Calculated properties

compound	symmetry	functional	ΔEf [eV per atom]
Pt2NiCuAl6	P3m1	MACE-MPA-0 (machine-learned potential)	-0.70
orthorhombic Ga₂Sc₃N₅	Immm	HSE06 hybrid DFT	-1.23
rhombohedral Cu₂Co₃	R3̄m	DFT (PBEsol)	0.10
Ti2TaNbMo12	I4/mmm	r2SCAN meta-GGA	-0.11